{"formula": "V2S5", "sg": "Pmmn", "experiment": "V2S5 (phase not stated): density = 3 g/cm³ (specific gravity)", "xc": "DFT (PBE)", "density [g/cm³]": 2.190, "mean distance to the nearest neighbour [Å]": 2.146, "lattice constant a [Å]": 4.330, "lattice constant b [Å]": 13.95, "lattice constant c [Å]": 6.582, "shortest distance from V to another atom [Å]": 2.018}
{"formula": "Si2Sn", "sg": "P6/mmm", "xc": "DFT (PBE)", "density [g/cm³]": 4.732, "mean distance to the nearest neighbour [Å]": 2.669, "lattice constant a [Å]": 4.209, "lattice constant c [Å]": 4.000, "shortest distance from Sn to another atom [Å]": 3.147}
{"formula": "AgAuCuSn", "sg": "F-43m", "xc": "DFT (PBE)", "density [g/cm³]": 11.14, "mean distance to the nearest neighbour [Å]": 2.868, "lattice constant a [Å]": 6.623, "mean distance from the Au site to its 8 nearest neighbours [Å]": 2.868}
{"formula": "BiI (bismuth monoiodide)", "sg": "Fm-3m", "xc": "r²SCAN+D3(BJ)", "density [g/cm³]": 7.518, "mean distance to the nearest neighbour [Å]": 3.335, "lattice constant a [Å]": 6.670, "shortest distance from Bi to another atom [Å]": 3.335}
{"formula": "AgAuBiPd", "sg": "R-3m", "xc": "DFT (PBE)", "density [g/cm³]": 13.00, "mean distance to the nearest neighbour [Å]": 2.935, "lattice constant a [Å]": 4.806, "lattice constant c [Å]": 23.77, "mean distance from the Bi site to its 8 nearest neighbours [Å]": 2.952}
{"formula": "C2SiV", "sg": "P3m1", "case": "collinear AFM, moments changing sign from one (0001) plane to the next", "xc": "DFT (PBE)", "density [g/cm³]": 3.850, "mean distance to the nearest neighbour [Å]": 1.914}
{"formula": "MoOsTa2", "sg": "Fm-3m", "case": "(001) biaxial strain, ε = +1.5%", "xc": "DFT (PBE)", "density [g/cm³]": 16.02, "mean distance to the nearest neighbour [Å]": 2.794, "shortest distance from Mo to its first shell of neighbours [Å]": 2.794, "longest distance from Mo to its first shell of neighbours [Å]": 2.794, "strain normal to the (001) plane [%]": -0.875}
{"formula": "ordered InP0.5Sb0.5", "sg": "R3m", "xc": "DFT (PBEsol)", "density [g/cm³]": 5.319, "mean distance to the nearest neighbour [Å]": 2.619, "lattice constant a [Å]": 4.378, "lattice constant c [Å]": 21.57, "mean distance from the Sb site to its 4 nearest neighbours [Å]": 2.769}